Task: estimate the r²SCAN+rVV10 result for the etch step (*O)SiF3 + Cl2(g) → *OCl + SiClF3(g) (Cl2 breaking the last Si-O back bond; once the site has reacted with 2 HF) on amorphous SiO₂ surface with an F coverage of 4.1 nm⁻² (initial bond lengths at one Si site: Si–F 1.56, 1.57, 1.57 Å, Si–O 1.60 Å, cell area 1.45 nm²) (remark: one patch of a glass that a learned potential made; one site of one small amorphous model; the surface is metastable, as it has a lower form).
Answer: product-state length of the new O-Cl bond 1.68 Å